Computed values

formula & space group & system & functional & remark & result \\
\hline
HF$_2$⁻ attack on the germanium model cluster Ge(GeH$_3$)(OH)$_2$-H in water with cleavage of the Ge–H bond & - & 3 additional explicit waters, etchant concentration 1 mol/L, direct mechanism with no adduct formation, alternative to the lowest-energy path located & r2SCAN-D4/SMD//B3LYP-D4 & this method missed its lab check; ωB97M-V's barriers for Ge and SiGe are far above those from measured etch rates & activation free energy at 25 °C (largest rise from the reactants or any earlier minimum) 98.1 kJ mol⁻¹ \\
Gd-doped wurtzite AlN with Gd on 16.7% of cation sites & - & (0001) epitaxial film, +2% biaxial strain, alloy modeled by one Al$_{40}$Gd$_8$N$_{48}$ SQS & r2SCAN+rVV10 & - & V per cation 23.59 Å3; axial ratio c/a 1.527; ⟨u⟩ 0.3923; mean in-plane stress (tensile positive) 6.8 GPa \\
amorphous oxide with a metal composition of In:Ga:Zn = 1:2:1 & - & In atom (bonded to 5 O; 3.76 Å from the defect) at interstitial H (charge -1; as a hydroxyl; nearest metals Ga at 2.4 Å, Zn at 2.5 Å, Zn at 2.5 Å, In at 2.6 Å and Ga at 2.8 Å) & LAK on r2SCAN geometries & such values missed their lab check, which had only other elements; a learned potential made the glass; metals trap two of the electrons, and in HSE06 such forms are almost never as stable as charge +1 & ¹¹⁵In quadrupolar coupling constant C_Q -213 MHz \\
gaseous MnF⁺ & - & sextet, cation of: manganese monofluoride & ωB97X-D3(BJ) & - & E$_{ZPE}$ 0.046 eV; ω$_{harm}$ 749 1/cm \\
SiMe3Cl adsorbed on β-Si3N4(0001) with 6.0 OH and 6.0 NH per nm² & - & not dissociated, surface concentration 0.67E14 cm-2 & ωB97M-V//r2SCAN+rVV10 & not checked against measurements; the surface is metastable, as it has a lower form & adsorbate binding energy E$_b$ (more negative = stronger binding) -0.51 eV \\
AlTiN$_2$ & I4$_1$/amd & Mn diffusion by exchange with a vacancy, ordered alloy, substitutional on the N site, paired with a N vacancy & RPBE on r2SCAN geometries & the same calculation in r2SCAN missed its lab check; a lower path may be missing; diffusion in real samples may be far faster & equilibrium-vacancy diffusion activation energy with the chemical potential set by N$_2$ 5.24 eV \\
monoclinic hafnium oxide & P2$_1$/c & Mg replacing Hf next to Si replacing Hf (MgHf–SiHf), net charge -2 e & r2SCAN meta-GGA & - & Bader charge of one Hf atom 3.9 Å from the defect center 2.63 e; Bader charge of one O atom 4.3 Å from the defect center -1.30 e \\
O/ML-MoS$_2$ at 0.7 O per nm² & - & reaction 1/2 O2(g) → O(surface), periodic surface cell, 1.40 nm² in area & r2SCAN+rVV10 & not checked against measurements & mean ΔE$_{rxn}$ from zero up to this coverage -0.55 eV \\